Task: estimate the r2SCAN result for V_As defect in the interface region of Al2O3 on In0.5Ga0.5As(110) (7.1 Å into the In0.5Ga0.5As from interface 1, the upper (110) face of In0.5Ga0.5As against Al2O3, at a site bonded to 2 Ga + 2 In) (remark: one site in one model; one charge is only metastable; includes a wider rearrangement of the stack; the same calculation in HSE06 missed its lab check).
Answer: transition level above valence band of In0.5Ga0.5As (-1/-2) 0.84 eV, transition level above valence band of In0.5Ga0.5As (-1/-3) 0.81 eV and transition level above valence band of In0.5Ga0.5As (-2/-3) 0.77 eV